Computed values

We ran DFT (r2SCAN) on In₄Ga₃N₆Sb (space group R3m, No. 160) and found that its density of states within about 0.4 eV of the Fermi energy is 0.087 states/eV per atom. When Ni₅In₂ (space group Cccm, No. 66) ((001)-plane biaxial strain: +1.5%) is calculated with DFT-PBEsol, the density of states within about 0.4 eV of the Fermi energy is 1.059 states/eV per atom, the energy difference ΔE with respect to the unstrained lattice is 4.967 meV/atom and the mean biaxial stress (tension positive) is 3.833 GPa. We ran SCAN on Rh₂AgGe (space group Pm-3m, No. 221) and found that its density of states within about 0.4 eV of the Fermi energy is 0.516 states/eV per atom. When TiRuSi (space group Pnma, No. 62) (uniaxially strained by -1% along [010]) is calculated with AM05 (remark: doubtful: the average over energy may be far from the value at the Fermi level itself, and can even change the other way), the density of states within about 0.4 eV of the Fermi energy is 0.610 states/eV per atom. We ran DFT-PBEsol on Hf₃ZrSb₂As₂ (space group P3m1, No. 156) and found that its density of states within about 0.4 eV of the Fermi energy is 0.269 states/eV per atom. We ran optB86b-vdW on Ca₃CoNb₂O₉ (space group P-3m1, No. 164) and found that its density of states within about 0.4 eV of the Fermi energy is 0.193 states/eV per atom, its near-E_F spin polarization is 78.67 % and its highest spin magnetic moment among all atomic sites is 0.928 μB. When InBi2Te4 (space group Pbam) is calculated with AM05, the density of states within about 0.4 eV of the Fermi energy is 0.344 states/eV per atom. When ZrTi₃Co₂Ni₂Ge₄ (space group Pm, No. 6) (at 1.5 gigapascals) is calculated with DFT-PBEsol, the density of states within about 0.4 eV of the Fermi energy is 0.739 states/eV per atom. We ran hybrid DFT (HSE06) on Co₉AuSn₂ (space group P-3m1, No. 164) and found that its density of states within about 0.4 eV of the Fermi energy is 0.346 states/eV per atom, its near-E_F spin polarization is -34.76 % and its highest spin magnetic moment among all atomic sites is 2.135 μB. We ran DFT-PBEsol on VMo₂Si₃C₆ (space group P3m1, No. 156) and found that its density of states within about 0.4 eV of the Fermi energy is 0.320 states/eV per atom. We ran rev-vdW-DF2 on NbW₂MoS₈ (space group P3m1, No. 156) and found that its density of states within about 0.4 eV of the Fermi energy is 0.201 states/eV per atom. When Cr₄GaTe₄Se₄ (space group F-43m, No. 216) (same cell size and shape as Mo₄GaTe₄Se₄) is calculated with DFT (r2SCAN), the density of states within about 0.4 eV of the Fermi energy is 0.365 states/eV per atom, the near-E_F spin polarization is 70.25 % and the highest spin magnetic moment among all atomic sites is 2.508 μB. We ran r²SCAN+D3(BJ)-ATM on Zn₅Ir₆Al (space group Immm, No. 71) (uniaxially strained by +2% along [100]) and found that its density of states within about 0.4 eV of the Fermi energy is 0.654 states/eV per atom, its energy difference ΔE with respect to the unstrained lattice is 4.766 meV/atom and its uniaxial stress (+ tensile, − compressive) is 5.725 GPa. We ran DFT (r2SCAN) on TiTa₂NiAl₈ (space group Pmm2, No. 25) and found that its density of states within about 0.4 eV of the Fermi energy is 0.449 states/eV per atom. When TaW3S3Se5 (space group P3m1) is calculated with GFN1-xTB (tight binding), the density of states within about 0.4 eV of the Fermi energy is 0.337 states/eV per atom. When Co₂Pt₃Pd₂ (space group C2/m, No. 12) (antiferromagnetic order between adjacent (010) planes) is calculated with vdW-DF-C09, the density of states within about 0.4 eV of the Fermi energy is 1.640 states/eV per atom and the highest spin magnetic moment among all atomic sites is 1.769 μB. When CuGaN2Se6 (space group P-31c) is calculated with rev-vdW-DF2, the density of states within about 0.4 eV of the Fermi energy is 0.321 states/eV per atom. When IrNi₃Pt₆Al₂ (space group P3m1, No. 156) is calculated with DFT (r2SCAN), the density of states within about 0.4 eV of the Fermi energy is 1.091 states/eV per atom. We ran DFT-PBEsol on Mg₂Al (space group Pnma, No. 62) and found that its density of states within about 0.4 eV of the Fermi energy is 0.393 states/eV per atom and its ΔE relative to C2/c is 11.96 meV/atom. When ScNb₂O₆ (space group P2₁, No. 4) (uniaxially strained by +1% along [100]) is calculated with DFT (r2SCAN), the density of states within about 0.4 eV of the Fermi energy is 0.379 states/eV per atom, the energy difference ΔE with respect to the unstrained lattice is 0.509 meV/atom and the uniaxial stress (+ tensile, − compressive) is 1.590 GPa. When Ba₄Cu₂Au (space group P-1, No. 2) (C2/m ordered phase) is calculated with BEEF-vdW, the density of states within about 0.4 eV of the Fermi energy is 0.820 states/eV per atom. When FeSi₅ (space group I4/mcm, No. 140) ((001)-plane biaxial strain: -2%) is calculated with hybrid DFT (HSE06), the density of states within about 0.4 eV of the Fermi energy is 0.343 states/eV per atom, the energy difference ΔE with respect to the unstrained lattice is 11.41 meV/atom and the mean biaxial stress (tension positive) is -7.615 GPa. When Au₂Sn₂Te₃ (space group Cmce, No. 64) is calculated with DFT-PBEsol, the density of states within about 0.4 eV of the Fermi energy is 0.235 states/eV per atom. When Y₃P₂Bi (space group P-3m1, No. 164) is calculated with DFT (r2SCAN), the density of states within about 0.4 eV of the Fermi energy is 0.205 states/eV per atom. We ran hybrid DFT (HSE06) on NiPdIn₂ (space group Pmm2, No. 25) ((001)-plane biaxial strain: -1%) and found that its density of states within about 0.4 eV of the Fermi energy is 0.279 states/eV per atom, its energy difference ΔE with respect to the unstrained lattice is 1.932 meV/atom and its mean biaxial stress (tension positive) is -2.006 GPa. We ran DFT-PBEsol on Gd₄SnPTe₂ (space group Imma, No. 74) (ordered C2/m structure with 62% unlike-atom pairs) (remark: doubtful) and found that its density of states within about 0.4 eV of the Fermi energy is 1.901 states/eV per atom. We ran DFT (r2SCAN) on RuWMoO₈ (space group Cm, No. 8) ((100)-plane biaxial strain: -0.75%) and found that its density of states within about 0.4 eV of the Fermi energy is 0.212 states/eV per atom. When Zr₂Ti₅C₃N₄ (space group R3m, No. 160) ((0001)-plane biaxial strain: -1.2%) is calculated with TASK, the density of states within about 0.4 eV of the Fermi energy is 0.284 states/eV per atom. When Nb₄Mn₄Ni₄Al₃Ga (space group P-43m, No. 215) is calculated with HISS, the density of states within about 0.4 eV of the Fermi energy is 0.477 states/eV per atom. We ran optB88-vdW on Pd₂Bi (space group Cmc2₁, No. 36) and found that its density of states within about 0.4 eV of the Fermi energy is 0.378 states/eV per atom. When Ca₃Zn₂Ga (space group P-3m1, No. 164) ((10-10)-plane biaxial strain: -0.5%) is calculated with DFT (r2SCAN), the density of states within about 0.4 eV of the Fermi energy is 0.532 states/eV per atom, the energy difference ΔE with respect to the unstrained lattice is 0.452 meV/atom and the mean biaxial stress (tension positive) is -0.423 GPa. When Au₇In₂Ga₂ (space group C2/m, No. 12) (at 5 gigapascals) is calculated with DFT (r2SCAN), the density of states within about 0.4 eV of the Fermi energy is 0.244 states/eV per atom.